DD-RSH-CAM run on zinc-blende AlAs, Ar_i finished: distance from the Ar atom to its nearest neighbour, Al (charge 0) = 2.58 Å
DFT-HSE06 run on alpha-Al2O3, Ar_i (remark: the guest may have taken a host atom's site; this charge state isn't settled) finished: distance from the Ar atom to its nearest neighbour, Al (charge +4) = 2.19 Å, distance from the Ar atom to its nearest neighbour, Al (charge +2) = 2.21 Å